Simulation summary

formula & space group & functional & result \\
\hline
strontium metaborate (SrB2O4) & Cccm & r2SCAN with spin–orbit coupling & valence spin splitting 0.00 meV; valence spin splitting coefficient α 0.00 eV Å; conduction spin splitting 0.00 meV; conduction spin splitting coefficient α 0.00 eV Å \\
Na2BaOS & Cmcm & r2SCAN with spin–orbit coupling & valence spin splitting 0.00 meV; valence spin splitting coefficient α 0.00 eV Å; conduction spin splitting 0.00 meV; conduction spin splitting coefficient α 0.00 eV Å \\
Bi2PdO5 & Pnma & r2SCAN with spin–orbit coupling & valence spin splitting 0.00 meV; valence spin splitting coefficient α 0.00 eV Å; conduction spin splitting 0.00 meV; conduction spin splitting coefficient α 0.00 eV Å \\
Na2CaPbCl6 & R3 & r2SCAN with spin–orbit coupling & valence spin splitting 0.00 meV; conduction spin splitting 83 meV; conduction spin splitting coefficient α 0.37 eV Å \\
C10H7ClN4 & P-1 & r2SCAN with spin–orbit coupling & valence spin splitting 0.00 meV; valence spin splitting coefficient α 0.00 eV Å; conduction spin splitting 0.00 meV; conduction spin splitting coefficient α 0.00 eV Å \\
Ba2LaBiO6 & Fm-3m & r2SCAN with spin–orbit coupling & valence spin splitting 0.00 meV; valence spin splitting coefficient α 0.00 eV Å; conduction spin splitting 0.00 meV; conduction spin splitting coefficient α 0.00 eV Å \\
PbPdCl4 & I-4m2 & r2SCAN with spin–orbit coupling & valence spin splitting 7 meV; valence spin splitting coefficient α 0.16 eV Å; conduction spin splitting 10 meV \\
Cs2KIF8 & I-4m2 & r2SCAN with spin–orbit coupling & valence spin splitting 12 meV; conduction split off energy 0.98 eV; conduction spin splitting 17 meV \\